[vdW-DF3-opt1] BaAuZn2Sn in I4mm: DOS near E_F (about ±0.2 eV) = 0.404 states/eV per atom
[LDA] Pt8Cu in I4/mmm: DOS near E_F (about ±0.2 eV) = 1.264 states/eV per atom
[r²SCAN+rVV10] LuCoPO in P4/nmm: DOS near E_F (about ±0.2 eV) = 0.217 states/eV per atom, electron spin polarization in an energy window around E_F = 35.37 %, largest atomic spin magnetic moment = 0.539 μ_B
[HISS] Pd2Au2Zn in I4/mmm: DOS near E_F (about ±0.2 eV) = 0.197 states/eV per atom, G_VRH = 40.80 GPa, E_VRH = 112.3 GPa, elastic constant C11 = 189.3 GPa, elastic constant C12 = 119.2 GPa, elastic constant C13 = 142.7 GPa
[r²SCAN] V2Ta in P-3m1: DOS near E_F (about ±0.2 eV) = 1.558 states/eV per atom, mean carrier speed at the Fermi energy = 2.946 10⁵ m/s, ħω_p (directional average) = 6.216 eV, in-plane Drude plasma frequency = 5.951 eV, c-axis unscreened plasma energy = 6.713 eV, (ρλ)_avg over directions = 5.021 10⁻¹⁶ Ω m²
[LDA] Ge2STe3 in Cm: DOS near E_F (about ±0.2 eV) = 0.303 states/eV per atom
[GGA-PBEsol] BaSrCu2As2 in P-3m1, on the lattice of BaSrPt2As2: DOS near E_F (about ±0.2 eV) = 0.213 states/eV per atom, ħω_p (directional average) = 1.707 eV, in-plane Drude plasma frequency = 2.010 eV, c-axis unscreened plasma energy = 0.816 eV, (ρλ)_avg over directions = 68.19 10⁻¹⁶ Ω m², resistivity–mean free path product in the basal plane = 51.97 10⁻¹⁶ Ω m²
[WC+SOC] TaAu in Cmme: DOS near E_F (about ±0.2 eV) = 0.733 states/eV per atom, mean carrier speed at the Fermi energy = 4.744 10⁵ m/s
[r²SCAN+rVV10] NiCo2Pt in P4/mmm: DOS near E_F (about ±0.2 eV) = 0.724 states/eV per atom, mean carrier speed at the Fermi energy = 4.224 10⁵ m/s, electron spin polarization in an energy window around E_F = -62.70 %, largest atomic spin magnetic moment = 2.056 μ_B
[HSE] ZrSi2-type hafnium digermanide, [001] axis strained uniaxially by -1%: DOS near E_F (about ±0.2 eV) = 0.247 states/eV per atom, strain energy E_s = 0.960 meV per atom, uniaxial stress σ (positive in tension) = -2.002 GPa
[GGA-PBEsol] V2O in P-3m1: DOS near E_F (about ±0.2 eV) = 0.694 states/eV per atom, mean carrier speed at the Fermi energy = 2.566 10⁵ m/s
[GGA-PBEsol] B2PBi in R3m, constrained to the B2PSb lattice: DOS near E_F (about ±0.2 eV) = 0.062 states/eV per atom
[r²SCAN+SOC] HfZrCuZn in P4mm: DOS near E_F (about ±0.2 eV) = 0.965 states/eV per atom, mean carrier speed at the Fermi energy = 2.311 10⁵ m/s
[GGA-PBEsol] Ba3LaO4 in C2/m, ε_biax = -4.5% in the (001) plane: DOS near E_F (about ±0.2 eV) = 0.220 states/eV per atom, strain energy E_s = 43.34 meV per atom, mean in-plane stress σ_∥ (positive = tensile) = -8.417 GPa
[GGA-PBEsol] PdNiInSn in F-43m: DOS near E_F (about ±0.2 eV) = 0.328 states/eV per atom, mean carrier speed at the Fermi energy = 8.089 10⁵ m/s, G_VRH = 23.22 GPa, E_VRH = 65.74 GPa, ħω_p (directional average) = 6.021 eV, (ρλ)_avg over directions = 11.62 10⁻¹⁶ Ω m²
[r²SCAN+rVV10] HgSn4SeTe4 in I4mm, constrained to the PbSn4SeTe4 lattice (remark: doubtful): DOS near E_F (about ±0.2 eV) = 0.263 states/eV per atom